First-principles data

crystal  theory  interfacial distance [Å]
Ru(0001) deposited on PbF2(110)  r²SCAN+rVV10  2.19
Mo(110) deposited on Ti-terminated Ti2AlN(0001)  r²SCAN+rVV10  2.33